Y2TaNbO8 (space group P1) (2 + 2 superlattice) was studied in PBE, where its average bond length from Ta to its 7 closest atoms equals 2.082 Å.